r²SCAN run on PtRh2Ru (I-4m2), neutral Pt(Rh) center (site 1 of 2), periodic cell with 32 atoms finished: avg. 1NN radial relaxation around the defect (+ outward, − inward) = 0.017 angstrom, max. displacement of host atoms = 0.019 angstrom
SOGGA run on Ga8Cu3Pd2 (Cmmm), Si(Ga) center (next to 4 Cu, 4 Ga and 2 Pd), substitution level 1/16 (remark: doubtful: it includes the strain energy of another functional's geometry) finished: substitution energy = 0.1 eV
PBEsol run on Nb2Co3Al (P63/mmc), (10-10) surface, 4.2 Å film finished: surface energy per unit area = 3.1 J/m^2
rMS-RPBEl run on MgBa(110) slab (P4/mmm), t_film = 12.2 Å finished: electronic density of states near the Fermi level (within about 0.2 eV) = 1.037 states/eV per atom
r²SCAN+rVV10 run on PbCdRb2 (Cmcm), In(Pb) center, substitution level 1/8 finished: substitution energy = 0.7 eV
PBEsol run on Co2IrSc4 (R-3m) finished: electronic density of states near the Fermi level (within about 0.4 eV) = 0.617 states/eV per atom
PBEsol run on ordered La2Ru2Al0.5Ga0.5 (C2) finished: electronic density of states near the Fermi level (within about 0.4 eV) = 0.635 states/eV per atom, Hill-averaged shear modulus GH = 22.92 GPa, modulus of elasticity (Hill average) = 63.69 GPa, maximum zone-centre vibrational frequency of the computational cell = 330.9 cm-1, excess enthalpy over a mechanical mixture of C2/c La2Ru2Al and C2/c La2Ru2Ga = 0.320 meV atom⁻¹, Hill-averaged Poisson ratio = 0.390
HSE06 run on Ag2Pd4La (I4/mmm), Cu(Ag) center, substitution level 1/8 finished: substitution energy = 0.0 eV
LDA run on geikielite (TiMgO3) (R-3), As(O) center, substitution level 1/24 finished: total spin moment ms of the cell = 1 μ_B, max. atomic spin moment ms = 0.733 μ_B
r²SCAN run on In4CdP4Se(11-20) slab (R3m), t_film = 4.2 Å finished: avg. NN distance rNN = 2.486 angstrom, slab thickness d between the centres of the outermost atoms = 2.584 angstrom, minimum nearest-neighbour distance = 2.474 angstrom
PBEsol run on Ti2Co3Al3 (P4mm), Pb substituting for Al (12-fold site), 1 in 12 finished: substitution energy = 1.7 eV
HSE06 run on GaTi4C2Se(11-20) slab (P-6m2), t_film = 6.3 Å finished: calculated E_gap = 0.0 eV
HSE06 run on Pt2Si3 (P6_3/mmc), Rh(Si) center (6-fold site), doped with 16.7% rhodium finished: electronic density of states near the Fermi level (within about 0.4 eV) = 0.301 states/eV per atom
r²SCAN run on hexagonal Pt3Zr(0001) slab, t_film = 16.2 Å finished: electronic density of states near the Fermi level (within about 0.2 eV) = 0.366 states/eV per atom
PBEsol run on Co3Zn (P4/mmm) finished: longitudinal acoustic velocity (polycrystalline average) = 5.807 km s⁻¹, transverse sound velocity vt of the polycrystalline aggregate = 3.057 km s⁻¹, Debye temperature derived from elastic moduli = 458.1 K
r²SCAN run on Ca12SnSi3O4 (Pm) (remark: doubtful: the gap is so narrow that the bands may be inverted) finished: conduction-band effective mass = 0.06 m_0